Calculated properties

DD-PBE0 on HSE06 geometries predicts that Al on Si's site next to Mg on Si's site in 4H-SiC [P63mc] (4H polytype, charge -1, spin 1, on the hexagonal site of Si and the quasi-cubic site of Si, about Cs symmetry, nucleus: C with 3 Si at 1.85 to 1.86 Å and 1 Al at 1.99 Å, 3.01 Å from the atom with the most spin) has a carbon-13 contact hyperfine coupling of 8.54 MHz, a dipolar ¹³C hyperfine coupling constant T (A∥ = a_iso + 2T) of 3.79 MHz and a site spin magnetisation (Voronoi-cell integration) of 0.072 electrons.